[r2SCAN+rVV10 shifted to the HSE06 gap] BaGd2Te4 (Pnma): computed onset above band gap = 0.53 eV, onset of direct absorption at 10 per μm = 2.54 eV, direct absorption at 589 nm = 1.9 per μm, efficiency of an ideal solar cell 0.5 μm thick by direct absorption = 17.9 %
[DFT (r2SCAN)] tetragonal TbCo4B4 (P42/nmc, #137): bulk modulus = 236 GPa
[hybrid DFT (HSE06)] triclinic Tl2SrUBr8 (P-1, #2): computed least direct gap = 2.75 eV
[DFT (r2SCAN)] monoclinic TbTmS4 (Cm, #8): electron effective mass = 0.44 m_e